First-principles data

We ran r²SCAN on trigonal Ni-Ru-Cu compound NiRu3Cu8 in P-3m1, No. 164 and found that its atomic volume is 12.0 Å3/atom.
We ran r²SCAN on CsInSe2 in I-4m2 and found that its atomic volume is 33.3 Å3/atom.